Computed values

Compound & Symmetry & Case & Functional & Remark & Result \\
\hline
Si$_3$GeC$_2$ & #36 & +1% uniaxial strain along [100] & MACE-MPA-0 (machine-learned potential) & - & ΔE vs. the undeformed cell 0.637 meV atom⁻¹; σ (uniaxial, tension positive) 1.536 GPa \\
Ba$_2$CdGe$_2$O$_7$ & #113 & - & HSE06 & - & theoretical E$_g$^dir 4.747 eV \\
LiCdInSe$_3$ & #8 & - & optB88-vdW & doubtful: it includes the strain energy of another functional's geometry & formation energy per atom -0.78 eV atom⁻¹ \\
RhPd & #141 & - & PBEsol & - & DOS within ~0.2 eV of E$_F$ 1.731 states/eV per atom; ⟨v$_F$⟩ 3.043 10⁵ m/s \\